DFT results

With DFT-LDA, we obtain for ordered Sn3P0.5As1.5 (space group R-3m, rhombohedral) (at 1 GPa) (remark: doubtful) a mean density of states in a window of roughly ±0.2 eV centred on EF of 0.286 states/eV per atom.

With GGA-PBEsol, we obtain for HfMoN2 (space group Pmmn, orthorhombic) a mean density of states in a window of roughly ±0.2 eV centred on EF of 0.160 states/eV per atom.

With DFT-LDA, we obtain for AuMnC2O6 (space group R-3, rhombohedral) (at 5 GPa) a mean density of states in a window of roughly ±0.2 eV centred on EF of 0.389 states/eV per atom, a spin polarisation in the vicinity of the Fermi level of 99.28 % and a maximum spin magnetic moment on a single atom of 3.581 Bohr magnetons.

Calculations on PbSi4C3Ge2 (space group P3m1, trigonal) with DFT-LDA yield a mean density of states in a window of roughly ±0.2 eV centred on EF of 0.175 states/eV per atom.